DFT results

- CaBe(OH)4 (space group Cc): r²SCAN+rVV10 formation energy -1.91 eV per atom
- AgGaCl4 (space group Cmcm): r2SCAN meta-GGA formation energy -1.13 eV per atom
- Y$_2$Co$_8$Ni$_9$ (space group R$\bar{3}$m): r2SCAN meta-GGA formation energy -0.12 eV per atom
- CoFeF$_6$ (space group P2$_1$/c): PBE+U formation energy -2.40 eV per atom
- LiSn$_2$As$_2$ (space group R$\bar{3}$m): r2SCAN meta-GGA formation energy -0.30 eV per atom
- NaMgAs (space group R$\bar{3}$m): rev-vdW-DF2 formation energy -0.65 eV per atom
- KBF$_4$ (space group F$\bar{4}$3m): HSE06 hybrid DFT formation energy -3.12 eV per atom [measured: KBF4 (Pnma): formation enthalpy -1887 kJ/mol (single crystal, 298 K, reaction calorimetry)]
- Mg2Zr7Pt (space group P4mm): r2SCAN meta-GGA formation energy -0.21 eV per atom
- Be11CP6 (space group R3): r²SCAN+rVV10 formation energy -0.27 eV per atom
- BaTb$_2$NiO$_5$ (space group Immm): r²SCAN+rVV10 formation energy -3.14 eV per atom
- Zn$_3$NiO$_4$ (space group Pm$\bar{3}$m): GGA-PBE formation energy -1.10 eV per atom
- Sn$_2$P$_2$S$_6$ (space group P2$_1$/c): r²SCAN+rVV10 formation energy -0.42 eV per atom
- Eu$_2$HfO$_5$ (space group Cc): r2SCAN meta-GGA formation energy -3.38 eV per atom
- KSrIr$_4$Ge$_4$ (space group P4/mmm): r2SCAN meta-GGA formation energy -0.55 eV per atom
- Li$_3$Ni$_2$Sc$_3$O$_8$ (space group F222): r²SCAN+U formation energy -2.77 eV per atom
- LuNi$_4$Sn (space group F$\bar{4}$3m): r2SCAN meta-GGA formation energy -0.36 eV per atom
- SrNi3Rh2Sb3 (space group Cmcm): GGA-PBE formation energy -0.40 eV per atom
- Mn$_3$MoO$_6$ (space group R3): r2SCAN meta-GGA formation energy -2.04 eV per atom
- NbTcO4 (space group P-421m): r2SCAN meta-GGA formation energy -2.31 eV per atom
- Nb3IrB3 (space group Cmcm): GGA-PBE formation energy -0.73 eV per atom
- Ca$_2$Mn$_5$Sn$_3$ (space group I4/mmm): r2SCAN meta-GGA formation energy -0.31 eV per atom
- Mg$_2$Rh$_3$Pt (space group P4/mmm): r2SCAN meta-GGA formation energy -0.40 eV per atom
- YIr$_2$P$_2$ (space group I4/mmm): GGA-PBE formation energy -0.86 eV per atom
- Ti$_2$W$_3$Ru$_3$ (space group P4/mmm): r2SCAN meta-GGA formation energy -0.32 eV per atom